DFT results

Crystal & Case & Method & Remark & A$_{iso}$(²⁹Si) [MHz] & Anisotropic part b of the silicon-29 hyperfine interaction (where A∥ = a + 2b) [MHz] \\
\hline
Si-I & Nb in an interstitial position (Nb$_{i}$), charge +1, spin 1, about C3v symmetry, nucleus: Si with 4 Si at 2.33 to 2.44 Å and 1 Nb at 2.49 Å, 2.49 Å from the atom with the most spin, mean of 3 alike & DD-PBE0 on HSE06 geometries & sensitive to the k-mesh; the isotropic part lacks core polarization & 7.54 & 0.83 \\